r²SCAN+rVV10 run on slab model of the orthorhombic Pca21 Hf0.5Zr0.5O2 (101) surface (free-standing, 8 cation layers), c as the polar axis, Hf layers alternating with Zr layers, each surface carrying 1 adsorbed HF per 37 Å² (remark: not checked against measurements; it may have no barrier to the lower form; only metastable) finished: mean cation Bader charge in cation layer 1 (counted from the polarization's positive face) = 2.65 e, mean cation Bader charge in cation layer 2 (counted from the polarization's positive face) = 2.66 e, mean cation Bader charge in cation layer 3 (counted from the polarization's positive face) = 2.67 e, mean cation Bader charge in cation layer 4 (counted from the polarization's positive face) = 2.67 e, mean cation Bader charge in cation layer 5 (counted from the polarization's positive face) = 2.67 e, mean cation Bader charge in cation layer 6 (counted from the polarization's positive face) = 2.68 e
r²SCAN+rVV10 run on unsupported (0001)-oriented slab of 4 cation layers from the P-3m1 hexagonal polymorph of La2O3, each face with 3 O swapped for NH per 53 Å² cell, 2 × 2 lateral supercell, indexing cell 3.9 × 3.9 × 6.1 Å (remark: not checked against measurements) finished: mean cation Bader charge in cation layer 1 (counted from the surface, mean of both faces) = 2.02 e, mean cation Bader charge in cation layer 2 (counted from the surface, mean of both faces) = 2.08 e
r²SCAN+rVV10 run on 6-cation-layer free-standing (0001) slab of hexagonal wurtzite ZnO (P63mc), (2×2) cell, F⁻(ads) on the + face, H⁺(ads) on the − face, 4 of each per 36 Å² (remark: not checked against measurements; the relaxation didn't fully converge; without spin, though a triplet is lower in r2SCAN+rVV10) finished: mean cation Bader charge in cation layer 1 (counted from the polarization's positive face) = 1.46 e, mean cation Bader charge in cation layer 2 (counted from the polarization's positive face) = 1.29 e, mean cation Bader charge in cation layer 3 (counted from the polarization's positive face) = 1.27 e, mean cation Bader charge in cation layer 4 (counted from the polarization's positive face) = 1.27 e, mean cation Bader charge in cation layer 5 (counted from the polarization's positive face) = 1.27 e, mean cation Bader charge in cation layer 6 (counted from the polarization's positive face) = 0.97 e
r²SCAN+rVV10 run on a free-standing (110) film of 8 cation layers cut from monoclinic (P21/c) HfO2, with 3 HCl taken up on each face per 38 Å² cell (remark: not checked against measurements) finished: mean cation Bader charge in cation layer 1 (counted from the surface, mean of both faces) = 2.61 e, mean cation Bader charge in cation layer 2 (counted from the surface, mean of both faces) = 2.64 e, mean cation Bader charge in cation layer 3 (counted from the surface, mean of both faces) = 2.66 e, mean cation Bader charge in cation layer 4 (counted from the surface, mean of both faces) = 2.66 e
r²SCAN+rVV10 run on free-standing brookite TiO2(010) slab with 6 cation layers, indexed with a = 9.2 Å, b = 5.4 Å, c = 5.1 Å, coverage of 2 HF per 47 Å² on each surface (remark: not checked against measurements; sensitive to the arrangement of H) finished: mean cation Bader charge in cation layer 1 (counted from the face with the higher vacuum level) = 2.34 e, mean cation Bader charge in cation layer 2 (counted from the face with the higher vacuum level) = 2.34 e, mean cation Bader charge in cation layer 3 (counted from the face with the higher vacuum level) = 2.35 e, mean cation Bader charge in cation layer 4 (counted from the face with the higher vacuum level) = 2.35 e, mean cation Bader charge in cation layer 5 (counted from the face with the higher vacuum level) = 2.34 e, mean cation Bader charge in cation layer 6 (counted from the face with the higher vacuum level) = 2.34 e